DFT results

r2SCAN+rVV10 run on AgAuF5 (C2/c, no. 15) finished: electron density of states mass = 6.0 m_e, effective density of conduction states at 300 K = 3.7e+20 per cm³, distance to the next conduction band of its spin = 0.00 eV, hole mass = 4.4 m_e, hole density of states mass = 5.4 m_e, effective density of valence states at 300 K = 3.2e+20 per cm³
r²SCAN run on gadolinium orthoborate (GdBO3) (C2/c, no. 15) finished: electron density of states mass = 36 m_e, effective density of conduction states at 300 K = 5.4e+21 per cm³, distance to the next conduction band of its spin = 0.00 eV, hole mass = 7.9 m_e, hole density of states mass = 11 m_e, effective density of valence states at 300 K = 9.1e+20 per cm³